formula & theory & remark & result \\
\hline
Ru (0001) on rutile-type MgF$_{2}$ (101) & r²SCAN+rVV10 & - & metal–substrate distance 2.21 Å \\
Fd-3m C(110) on F-43m TiNiSn(110) & r²SCAN+rVV10 & - & shortest nearest-neighbor distance across the interface 2.05 Å \\
NiB/Ge (111) & r2SCAN & - & γ$_{int}$ 0.85 J m⁻² \\
ferroelectric orthorhombic ZrO$_{2}$ (110) covered by AlInAs$_{2}$ (100) [zincblende (110)] & r²SCAN+rVV10 & - & work of separation 1.24 J m⁻²; shortest nearest-neighbor distance across the interface 1.78 Å; interface dipole 1.94 eV \\
Pm-3m PrMg(111) on P63/mmc InSe(0001) & r²SCAN+rVV10 with HSE06 band edges & this method failed a lab check: a barrier's change between two metals on one substrate; 4f levels left out & φ$_{Bn}$ 0.55 eV; φ$_{Bp}$ 0.57 eV \\
ZnO (11$\bar{2}$0) covered by AgGaTe$_{2}$ (101) & r²SCAN+rVV10 & - & work of separation 0.64 J m⁻²; shortest nearest-neighbor distance across the interface 1.92 Å; interface dipole -0.38 eV \\
GaSiTe$_{3}$ in bilayer form & r²SCAN+rVV10 & - & interfacial normal stiffness 42.5 GPa/nm; k$_{s}$ 11.3 GPa/nm; spacing between the closest atomic planes of the two layers 3.527 Å \\
MgLa on AlGaAs2(110) & r²SCAN with HSE06 band edges & this method failed its lab check & φ$_{Bn}$ 0.73 eV; φ$_{Bp}$ 1.01 eV \\